Simulation summary

crystal	symmetry	system	functional	remark	result
orthoferrite TbFeO$_3$	-	(001) surface plane, 2 O termination above O, from the bulk band edges	r2SCAN+U	4f levels left out	ionization energy 5.94 eV
Zr$_6$MnSe$_2$	P$\bar{6}$2m, #189	(0001) surface plane, Zr$_3$Se$_2$ termination above Zr$_3$Mn	r²SCAN	-	workfunction 3.25 eV
Dy2O3	Ia-3	interstitial Zn	r2SCAN with HSE06 band edges	-	number of unpaired electrons in the +2 charge state 0.00; number of unpaired electrons in the 0 charge state 0.00; number of unpaired electrons in the -1 charge state 1; number of unpaired electrons in the -2 charge state 0.00
Rb$_2$Pt(CN)$_4$	Imma, #74	(101) surface plane, N termination above Rb, from the bulk band edges	r²SCAN	-	ionization energy 6.10 eV
Cs$_3$Y(PO$_4$)$_2$	P2$_1$, #4	self-localized electron	r²SCAN	-	self-trapping energy E$_{ST}$ 0.27 eV; E$_c$ − E$_t$ 1.50 eV; distortion energy E$_{dist}$ 1.23 eV
Tl$_2$Hg$_3$S$_4$	C2/c, #15	(20$\bar{1}$) surface plane, Tl termination above S, Hg, Tl, HgS$_2$ and S	r2SCAN+rVV10	-	displacement of surface thallium atoms away from the middle of the slab -3.56 Å
olivine-type Mg$_2$SiSe$_4$	-	Si-site vacancy, in the growth limit that most favours this defect	r2SCAN with HSE06 band edges	-	ΔE$_f$(q = +2) with the Fermi energy at the VBM 0.06 eV; ΔE$_f$(q = +1) with the Fermi energy at the VBM 0.90 eV; ΔE$_f$(q = 0) with the Fermi energy at the VBM 2.19 eV; ΔE$_f$(q = -3) with the Fermi energy at the VBM 7.83 eV; ΔE$_f$(q = -4) with the Fermi energy at the VBM 10.39 eV
CaNiSi2	Cmcm	(110) surface, ending in Ca over Si	r²SCAN	-	displacement of surface calcium atoms away from the middle of the slab -0.09 Å
Rb$_2$Pt$_3$S$_4$	Fmmm, #69	N incorporated on the S sublattice	r2SCAN+rVV10 with HSE06 band edges	-	0–0 transition energy for electron capture starting from charge state 0 1.28 eV; structural relaxation energy after a defect of charge 0 captures an electron 0.38 eV; ⟨ħω⟩ (e⁻ capture, initial q = 0) 61 meV; classical barrier for electron capture by multiphonon emission at a center of charge 0 0.54 eV; E$_{em}$ (radiative e⁻ capture, initial charge 0) 0.90 eV; emission linewidth at 300 K for electron capture by the 0 charge state 0.39 eV
monoclinic HfO$_2$	P2$_1$/c, #14	pair made of Mg incorporated on the Hf sublattice and Ti incorporated on the Hf sublattice	HSE	Mg_Hf–Ti_Hf(-4) may not be converged	E$_{bind}$ (> 0 is attractive) for Mg$_{Hf}^{2-}$ + Ti$_{Hf}^{2-}$ → (Mg$_{Hf}$–Ti$_{Hf}$)$^{4-}$ -0.69 eV
NiAs-type CrTe	-	(0001) surface plane, a half-occupied layer of Te termination above Cr	r²SCAN	-	workfunction 4.89 eV
GaAs	-	pair made of Sn incorporated on the Ga sublattice and Sn incorporated on the Ga sublattice	r²SCAN	-	energy of the lowest-lying structure found with net charge +2 and pair distance 5.67 Å, referenced to the closest pair -0.09 eV